{"compound": "1:2 ordered perovskite Ba3MgTa2O9", "method": "AM05", "remark": "doubtful", "hole effective mass mh* harmonically averaged over directions [mₑ]": 1.274}
{"compound": "tantalum oxide (TaO2)", "space_group": "I41/a", "system": "shear strain of +4.5% between the [110] and [001] directions", "method": "r2SCAN+SOC", "hole effective mass mh* harmonically averaged over directions [mₑ]": 2.548, "E_strained − E_unstrained [meV/atom]": 7.609, "σ_shear [GPa]": 4.619}
{"compound": "Pb2FeSbO6", "space_group": "Fm-3m", "method": "GGA-PBEsol", "remark": "not the ground state; doubtful", "hole effective mass mh* harmonically averaged over directions [mₑ]": 0.680}
{"compound": "C6H6O7", "space_group": "P212121", "method": "TASK", "hole effective mass mh* harmonically averaged over directions [mₑ]": 7.711}
{"compound": "rh-In2O3", "method": "r2SCAN+D4", "remark": "doubtful", "hole effective mass mh* harmonically averaged over directions [mₑ]": 1.647}
{"compound": "AgAl3P2Se2", "space_group": "P-4m2", "method": "GGA-PBEsol", "remark": "doubtful", "hole effective mass mh* harmonically averaged over directions [mₑ]": 0.468}
{"compound": "Sr2CuGaO3S", "space_group": "P4/nmm", "system": "shear strain of +1.8% between the [001] and [110] directions", "method": "r²SCAN", "hole effective mass mh* harmonically averaged over directions [mₑ]": 1.058, "E_strained − E_unstrained [meV/atom]": 0.843, "σ_shear [GPa]": 1.044}
{"compound": "In2AlPAs2", "space_group": "P3m1", "system": "at 3 GPa", "method": "GGA-PBEsol", "hole effective mass mh* harmonically averaged over directions [mₑ]": 0.135}